Computed values

- glassy Te$_{0.62}$Ge$_{0.23}$As$_{0.15}$: r²SCAN+rVV10 (remark: a learned potential made the glass) density 5.318 g/cm3, Young modulus 20.0 GPa, average coordination number 2.63, average bond length 2.650 Å, formation energy per atom 0.0713 eV per atom